Calculated properties

Compound  Symmetry  Case  Theory  Energy relative to the unstrained cell [meV/atom]  Shear stress [GPa]
antiperovskite Ca3SnO  Pm-3m  +3.6% shear strain between [001] and [110]  LDA  4.864  2.083